{"compound": "rhombohedral La₂Cu₁₅Zn₂", "space_group": "R3̄m", "method": "r²SCAN", "resistivity times mean free path along worst axis [×10⁻¹⁶ Ω m²]": 16.2}
{"compound": "monoclinic Ag₂Sn₃Se₈", "space_group": "C2/m", "method": "r2SCAN+rVV10", "resistivity times mean free path along worst axis [×10⁻¹⁶ Ω m²]": 533}
{"compound": "Y8PtP3Te4", "space_group": "R-3m", "method": "r2SCAN+rVV10", "resistivity times mean free path along worst axis [×10⁻¹⁶ Ω m²]": 41.5, "spin polarisation of current [%]": -15}
{"compound": "Eu2LuS3", "space_group": "P-3m1", "method": "r²SCAN", "resistivity times mean free path along worst axis [×10⁻¹⁶ Ω m²]": 57.9}
{"compound": "hexagonal Y₃Ni₂PdIn₃", "space_group": "P6̄2m", "method": "r²SCAN", "resistivity times mean free path along worst axis [×10⁻¹⁶ Ω m²]": 22.4}
{"compound": "ErCuAl", "space_group": "P-62m", "method": "r²SCAN", "resistivity times mean free path along worst axis [×10⁻¹⁶ Ω m²]": 16.5}
{"compound": "orthorhombic CaLaIr₂Ga", "space_group": "Imm2", "method": "r²SCAN", "resistivity times mean free path along worst axis [×10⁻¹⁶ Ω m²]": 34.4}
{"compound": "orthorhombic SrCaCuTe₃", "space_group": "Cmcm", "method": "r2SCAN+rVV10", "resistivity times mean free path along worst axis [×10⁻¹⁶ Ω m²]": 92.2}
{"compound": "hexagonal Y₁₀Ga₃As₃", "space_group": "P6̄2m", "method": "r²SCAN", "resistivity times mean free path along worst axis [×10⁻¹⁶ Ω m²]": 65.2, "spin polarisation of current [%]": 42}
{"compound": "tetragonal BaLa₄In₅", "space_group": "P4/mmm", "method": "r²SCAN", "resistivity times mean free path along worst axis [×10⁻¹⁶ Ω m²]": 63.5}
{"compound": "WFeIr2", "space_group": "Pmmm", "method": "r²SCAN", "resistivity times mean free path along worst axis [×10⁻¹⁶ Ω m²]": 11.4, "spin polarisation of current [%]": 10}
{"compound": "orthorhombic La₄ZnSi₃", "space_group": "Pmm2", "method": "r²SCAN", "resistivity times mean free path along worst axis [×10⁻¹⁶ Ω m²]": 557}
{"compound": "La4PtAl", "space_group": "P21/m", "method": "r²SCAN", "resistivity times mean free path along worst axis [×10⁻¹⁶ Ω m²]": 24.4}
{"compound": "orthorhombic TaRuS₄", "space_group": "Amm2", "method": "r2SCAN+rVV10", "resistivity times mean free path along worst axis [×10⁻¹⁶ Ω m²]": 357}
{"compound": "CaPd2Sn3", "space_group": "C2/m", "method": "r²SCAN", "resistivity times mean free path along worst axis [×10⁻¹⁶ Ω m²]": 34.2}
{"compound": "monoclinic Ni₂GeS₃", "space_group": "Cc", "method": "r²SCAN", "resistivity times mean free path along worst axis [×10⁻¹⁶ Ω m²]": 39.3}
{"compound": "tetragonal RuIn₂", "space_group": "P4/mmm", "method": "r²SCAN", "resistivity times mean free path along worst axis [×10⁻¹⁶ Ω m²]": 14.7}
{"compound": "orthorhombic MnRh₃Al₄", "space_group": "Pmmm", "method": "r²SCAN", "resistivity times mean free path along worst axis [×10⁻¹⁶ Ω m²]": 43.8}
{"compound": "tetragonal tantalum disilicide", "space_group": "I4/mmm", "method": "r²SCAN", "resistivity times mean free path along worst axis [×10⁻¹⁶ Ω m²]": 15.6}
{"compound": "rhombohedral Ni₃In₂Te₂", "space_group": "R3̄m", "method": "r²SCAN", "resistivity times mean free path along worst axis [×10⁻¹⁶ Ω m²]": 24.4, "spin polarisation of current [%]": 3}
{"compound": "hexagonal ScPtGe", "space_group": "P6₃mc", "method": "r²SCAN", "resistivity times mean free path along worst axis [×10⁻¹⁶ Ω m²]": 13.8}
{"compound": "orthorhombic Zr₄NiN₂", "space_group": "Cmcm", "method": "r²SCAN", "resistivity times mean free path along worst axis [×10⁻¹⁶ Ω m²]": 28.0}
{"compound": "monoclinic HfSnSe₄", "space_group": "P2/m", "method": "r2SCAN+rVV10", "resistivity times mean free path along worst axis [×10⁻¹⁶ Ω m²]": 223}
{"compound": "monoclinic LaMnAl₁₁", "space_group": "C2/m", "method": "r²SCAN", "resistivity times mean free path along worst axis [×10⁻¹⁶ Ω m²]": 24.7}